Calculated properties

Calculations on the W/o-ZrO2/W stack in short circuit ((001)-oriented Pca2_1 film, (110)-oriented metal) (8 cation planes thick, bcc W strained to fit the film, abrupt single-domain model, polarization counted from cubic fluorite, with 1/2 O removed for each outermost cation at its top interface, polarized away from the top interface, planes counted from the interface that the polarization points away from) with r²SCAN+rVV10 (remark: not checked against measurements) yield a cation–anion polar displacement along the film normal in cation plane 2 of 0.30 Å, a cation–anion polar displacement along the film normal in cation plane 3 of 0.31 Å, a cation–anion polar displacement along the film normal in cation plane 4 of 0.31 Å, a cation–anion polar displacement along the film normal in cation plane 5 of 0.32 Å, a cation–anion polar displacement along the film normal in cation plane 6 of 0.32 Å and a cation–anion polar displacement along the film normal in cation plane 7 of 0.32 Å.